Calculated properties

## amorphous In-Ga-Zn oxide (In:Ga:Zn = 10:1:1), O atom (bonded to 4 In at 2.11 to 2.26 Å), defect-free, quenched sample 4
r²SCAN with semicore states results
remark: such values missed their lab check; a learned potential made the glass
¹⁷O quadrupolar coupling constant C_Q: 0.99 MHz

## elementary step CH₂C(NH₂)NH₂* → CH₂C(NH)NH₂* + H* at the Ni/Si-terminated (111) surface of NiSi
rev-vdW-DF2 results
remark: this method missed its lab check; the surface itself rearranges
transition-state energy relative to the adsorbed reactant: 0.72 eV
apparent activation barrier, referenced to the gas-phase reactant: -1.50 eV

## the gas-phase reaction AlH2(NMe2) → AlH2 + NMe2
PBE0-D3(BJ) results
Al-N bond length to the leaving ligand in the reactant: 1.771 angstrom
total Mayer-Wiberg bond order to the leaving ligand: 0.98
reciprocal of the compliance constant of the bond that breaks: 389 N/m
net Bader charge on the leaving group in the reactant: -0.79 e
electronic dissociation energy to frozen fragments: 396 kJ/mol

## a-InGaZnO₄ model prepared by cooling at 3 K/ps, In atom (bonded to 5 O; 2.57 Å from the defect) at interstitial H (charge -1; as a hydroxyl; nearest metals In at 2.5 Å, Zn at 2.6 Å, In at 2.6 Å, Ga at 2.8 Å and Zn at 2.8 Å)
r2SCAN results
remark: not checked against measurements; a learned potential made the glass; it may ionize in a larger cell; metals trap two of the electrons, and in HSE06 such forms are almost never as stable as charge +1; without the cell's charged background, about 0.2 eV higher per unit of positive charge; with the core hole its sign may differ
initial-state In 1s core-level shift (CLS) from the mean In binding energy in the defect-free film: 0.26 eV
In 1s BE shift (initial state only, same atom, defective minus pristine): 0.49 eV